DFT results

[r2SCAN] Sc4ZrRh in P4/mmm: zz component of the Zr electric-field-gradient tensor in its principal axis system = 2.83 ×10²¹ V/m², EFG asymmetry parameter η at the Zr site = 0.00, absolute value of eQV_zz/h at the zirconium nucleus = 12.0 MHz, position of the highest-frequency peak in the zirconium NQR spectrum = 3.61 MHz, zz component of the Rh electric-field-gradient tensor in its principal axis system = -0.90 ×10²¹ V/m², EFG asymmetry parameter η at the Rh site = 0.00
[r2SCAN] cubic Ir2TiMg in Fm-3m: valence-band separation Ev1 − Ev2 = 0.00 eV
[r²SCAN+SOC] CaPbO3 in Pnma: spin-splitting energy ΔE (VB) = 0.00 meV, VB spin-splitting coefficient α = 0.00 eV Å, conduction band spin-splitting energy = 0.00 meV, conduction-band spin-splitting coefficient α = 0.00 eV Å
[r2SCAN] triclinic AgGeF6 in P-1: net magnetic moment μ = 0.0 μB per atom
[r2SCAN] tetragonal Cu3Mn in I4/mmm: net magnetic moment μ = 0.0 μB per atom
[r2SCAN] MgCd3(CO3)4 in R-3: number of 4d electrons per cadmium atom in filled states = 10, Cd 4d-band center vs. VBM (occupied states) = -6.36 eV, number of 2p electrons per carbon atom in filled states = 1.4, C 2p-band center vs. VBM (occupied states) = -6.40 eV, number of 2p electrons per oxygen atom in filled states = 4.9, O 2p-band center vs. VBM (occupied states) = -3.62 eV
[r2SCAN] monoclinic Ga4Ag2Sc3 in C2/m: L* = 76, CIELAB red-green coordinate a* = 0.00, colour coordinate b* = 3, CIELAB chroma C* = 3
[r2SCAN] UFeGeN in P4/nmm: V/N = 16 Å3/atom
[r2SCAN] orthorhombic AlCaBa2 in Imm2: V/N = 44 Å3/atom
[r2SCAN] tetragonal CuRh14Mg in P4/mmm: number of 4d electrons per rhodium atom in filled states = 8.2, occupied Rh 4d band centre relative to EF = -2.93 eV, number of 3d electrons per copper atom in filled states = 9.7, occupied Cu 3d band centre relative to EF = -2.66 eV
[r2SCAN] orthorhombic In8Pd2Ni3 in Cmmm: V/N = 19 Å3/atom
[r2SCAN] Ba2ZnReO6 in Fm-3m: number of 2p electrons per oxygen atom in filled states = 5.0, O 2p-band center vs. VBM (occupied states) = -4.38 eV
[r2SCAN] BaNdNpO6 in P-31c: electron DOS mass mde = 40 mₑ, CB effective density of states at 300 K = 6.4e+21 per cm³, energy of the next conduction band above the lowest one = 0.00 eV, effective mass of holes = 4.7 mₑ, mdh* = 8.7 mₑ, NV (300 K) = 6.4e+20 per cm³
[r2SCAN] Sc6Si2Te3Se in C2/m: average Bader charge of Sc = 1.59 e, average Bader charge of Si = -2.02 e, average Bader charge of Te = -1.32 e, average Bader charge of Se = -1.50 e
[r2SCAN] rhombohedral LaBa2SbO6 in R-3: mass density = 6.49 g/cm^3
[r²SCAN+U+rVV10] triclinic TiInK2I6 in P1: VB1–VB2 splitting in the spin channel of the VBM = 0.01 eV